We ran HSE06 on an Ir substitutional on Sn (Ir_{Sn}) in cassiterite (SnO₂) (charge +2, spin 1/2, about D2h symmetry, nucleus: Sn with 6 O at 2.04 to 2.16 Å, 3.75 Å from the atom with the most spin, mean of 4 alike) (remark: the isotropic part lacks core polarization) and found that its principal ¹¹⁹Sn hyperfine coupling constant of smallest magnitude is 18.7 MHz, its intermediate-magnitude principal value of the ¹¹⁹Sn hyperfine tensor is 19.2 MHz and its largest-magnitude principal value of the ¹¹⁹Sn hyperfine tensor is 20.9 MHz.